Task: estimate the r²SCAN result for Ta4Si3 (space group Pnma, #62).
Answer: density 12.31 g/cm³, energy above competing phases 91 meV/atom, cohesive energy 7.09 eV/atom and states at Fermi level 0.52 per eV per atom

Task: estimate the r²SCAN result for Rb6Ti7Te14 (space group R3, #146).
Answer: density 4.97 g/cm³, energy above competing phases 42 meV/atom and cohesive energy 3.56 eV/atom

Task: estimate the r²SCAN result for W4B (space group P-4m2).
Answer: density 18.11 g/cm³, energy above competing phases 11 meV/atom, cohesive energy 7.76 eV/atom and states at Fermi level 0.34 per eV per atom

Q: What does r²SCAN give for Sc2Ge (space group P-62m)?
A: The density is 4.33 g/cm³, the energy above competing phases is 33 meV/atom, the cohesive energy is 4.76 eV/atom and the states at Fermi level is 0.41 per eV per atom.

Q: What does HSE06 give for Na21CaZr12O35(NO2) (space group Cm, #8)?
A: The density is 4.03 g/cm³ and the energy above competing phases is 48 meV/atom.

Experimentally, CdBr2 (R-3m) has a density of 5192 kg/m³, or 5.192 g/cm³ (298 K) and a cohesive energy of 2.27 eV per atom.
Task: estimate the r2SCAN+rVV10 result for CdBr2 (space group Pnnm).
Answer: density 5.27 g/cm³, energy above competing phases 45 meV/atom and cohesive energy 2.43 eV/atom

Task: estimate the r2SCAN+rVV10 result for Ti2Te3 (space group R-3c, #167).
Answer: density 6.16 g/cm³, energy above competing phases 32 meV/atom, cohesive energy 4.31 eV/atom and states at Fermi level 0.41 per eV per atom

Task: estimate the r2SCAN+U result for double perovskite Ca2NiWO6.
Answer: density 6.05 g/cm³ and energy above competing phases -3 meV/atom

Task: estimate the r²SCAN result for TiNb (space group Pm-3m, #221).
Answer: density 6.60 g/cm³, cohesive energy 5.47 eV/atom and states at Fermi level 1.33 per eV per atom

Task: estimate the r²SCAN result for SmRu2B2 (space group Fddd, #70).
Answer: density 8.53 g/cm³, energy above competing phases -74 meV/atom and states at Fermi level 0.34 per eV per atom

As measured, LiFe(SO4)F (triclinic, P-1) has a density of 3.23 g/cm³.
Q: What does r2SCAN+U give for LiFe(SO4)F (space group P-1)?
A: The density is 3.29 g/cm³ and the energy above competing phases is 21 meV/atom.

Task: estimate the r²SCAN result for BaCrHfO6 (space group P2_1, #4).
Answer: density 5.83 g/cm³, energy above competing phases 95 meV/atom and cohesive energy 6.11 eV/atom

Task: estimate the r2SCAN+U result for FeScTaO5 (space group P21).
Answer: density 5.83 g/cm³

Task: estimate the r²SCAN result for YTh4CoPd14 (space group C2/m, #12).
Answer: density 11.84 g/cm³, energy above competing phases 40 meV/atom, cohesive energy 5.36 eV/atom and states at Fermi level 0.17 per eV per atom

Task: estimate the r2SCAN+rVV10 result for In2CrTe4 (space group P-3m1).
Answer: density 5.70 g/cm³, energy above competing phases 38 meV/atom, cohesive energy 3.12 eV/atom and states at Fermi level 0.30 per eV per atom

Q: What does r2SCAN+rVV10 give for AgAuF5 (space group C2)?
A: The density is 6.71 g/cm³, the energy above competing phases is 42 meV/atom and the cohesive energy is 2.86 eV/atom.